[r2SCAN+rVV10] RbAcSeS (R3m): band centre from the valence band top (filled shells, Se 4p) = -0.71 eV, electrons per atom (filled shells, S 3p) = 4.8, band centre from the valence band top (filled shells, S 3p) = -0.98 eV
[r2SCAN+rVV10] Mg3LaSb3 (R-3): band centre from the valence band top (filled shells, Sb 5p) = -1.91 eV
[r2SCAN+U+rVV10] LiTl2VBr6 (P-1): band centre from the valence band top (filled shells, Br 4p) = -1.84 eV
[r2SCAN+rVV10] Sn2Rb2Te3 (C2/c): band centre from the valence band top (filled shells, Te 5s) = -10.88 eV, electrons per atom (filled shells, Te 5p) = 4.6, band centre from the valence band top (filled shells, Te 5p) = -2.17 eV
[r2SCAN+rVV10] SnBiCsS3 (P21/m): band centre from the valence band top (filled shells, Sn 5s) = -6.18 eV, electrons per atom (filled shells, Sn 5p) = 2.0, electrons per atom (filled shells, S 3p) = 4.8, band centre from the valence band top (filled shells, S 3p) = -2.66 eV
[r2SCAN+rVV10] GeSeS (P21/c): band centre from the valence band top (filled shells, S 3p) = -2.44 eV
[r2SCAN+rVV10] KFeZrSe3 (P21/m): band centre from the valence band top (filled shells, Se 4p) = -3.32 eV
[r2SCAN+rVV10] TaBaRbSe4 (P21/m): band centre from the valence band top (filled shells, Se 4p) = -1.62 eV
[r2SCAN+rVV10] RuZnTlCl6 (P312): band centre from the valence band top (filled shells, Ru 4d) = -2.31 eV, electrons per atom (filled shells, Cl 3p) = 5.4, band centre from the valence band top (filled shells, Cl 3p) = -3.42 eV
[r2SCAN+rVV10] In2CuNaSe4 (I-4): band centre from the valence band top (filled shells, Se 4p) = -2.79 eV
[r2SCAN+rVV10] PaCa3Na2Te6 (C2/m): band centre from the valence band top (filled shells, Te 5p) = -2.28 eV
[r2SCAN] Bi2MgMnS4Br2 (C2/m): band centre from the valence band top (filled shells, S 3p) = -2.88 eV, electrons per atom (filled shells, Br 4p) = 5.7, band centre from the valence band top (filled shells, Br 4p) = -2.80 eV